(221) Ta₃Al surface (No. 63) / r²SCAN / surface formation energy: 2.5 J m⁻²
(101̄2) Sc₄AsTe₃ surface (No. 194) / r²SCAN+rVV10 / surface formation energy: 1.0 J m⁻²
(102̄) Ba₂CuO₂I surface (No. 11) / r²SCAN+rVV10 (remark: may be polar) / surface formation energy: 0.6 J m⁻²
Rh3TlPbS2 (R-3m), (0001) surface / r²SCAN+rVV10 / surface formation energy: 0.9 J m⁻²
AgGaTeSe (I212121), (110) surface / r²SCAN / surface formation energy: 0.3 J m⁻²
(103) CuHg₂GaSe₄ surface (No. 82) / r²SCAN+rVV10 / surface formation energy: 0.5 J m⁻²
Bi3TeS2 (P-3m1), (0001) surface / r²SCAN+D4 / surface formation energy: 0.1 J m⁻²
CaCu4P2 (P42/mnm), (211) surface / r²SCAN / surface formation energy: 1.0 J m⁻²
(101̄1) La₃Ir₂ surface (No. 148) / GGA-PBEsol / surface formation energy: 0.8 J m⁻²
(0001) glaserite-type K₃ScV₂O₈ surface / r²SCAN / surface formation energy: 0.4 J m⁻²
(110) fcc metallic rhodium surface / r²SCAN / surface formation energy: 2.7 J m⁻²
(112̄3) Pd₆S surface (No. 163) / RPBE / surface formation energy: 0.9 J m⁻²
(0001) LiTaO₂ surface (No. 194) / r²SCAN+U (remark: may be polar) / surface formation energy: 2.2 J m⁻²
(011̄8) Li₂AgIn₂ surface (No. 166) / r²SCAN / surface formation energy: 0.6 J m⁻²
(001) Ho₂IrGa₃ surface (No. 8) / r²SCAN / surface formation energy: 1.3 J m⁻²
(112̄1) MgAu₂Ga surface (No. 194) / r²SCAN / surface formation energy: 1.0 J m⁻²
NiV2O6 (P42/mnm), (111) surface / r²SCAN+U+rVV10 (remark: perhaps lowered by a distortion) / surface formation energy: 0.8 J m⁻²
(001) β-CsBiS₂ surface / r²SCAN+rVV10 / surface formation energy: 0.4 J m⁻²
In6SnBr8 (R-3), (3-1-21) surface / r²SCAN+rVV10 / surface formation energy: 0.2 J m⁻²
(100) Ni₂PtSi₄ surface (No. 12), no spin / r²SCAN / surface formation energy: 1.6 J m⁻²
Tm2MgTiO6 (P21/c), (111) surface / r²SCAN / surface formation energy: 1.4 J m⁻²
(001) LuU₂O₂Se₃ surface (No. 139) / r²SCAN / surface formation energy: 0.6 J m⁻²
Sc5Zr4N10 (C2/m), (20-1) surface / r²SCAN / surface formation energy: 1.4 J m⁻²
(001) Nd₅Ir₂Bi surface (No. 140) / r²SCAN / surface formation energy: 0.6 J m⁻²
Ti2Co7 (Fmmm), (115) surface / r²SCAN / surface formation energy: 2.5 J m⁻²
(131) BaYCuSe₃ surface (No. 63) / r²SCAN+rVV10 / surface formation energy: 0.8 J m⁻²
Fe2GeO4 (Fd-3m), (331) surface / r²SCAN / surface formation energy: 0.7 J m⁻²
(112̄2) Zr₅SnSb₃ surface (No. 193) / r²SCAN / surface formation energy: 1.1 J m⁻²
(213̄0) CuAuGa₂O₄ surface (No. 187) / r²SCAN / surface formation energy: 1.1 J m⁻²
(010) orthorhombic SrNbO₃ surface / r²SCAN+rVV10 / surface formation energy: 1.5 J m⁻²
AuTi5N4 (P63/mmc), (10-13) surface / GGA-PBEsol / surface formation energy: 2.2 J m⁻²
(312̄) Cd₂GaBi₅ surface (No. 8) / GGA-PBEsol / surface formation energy: 0.4 J m⁻²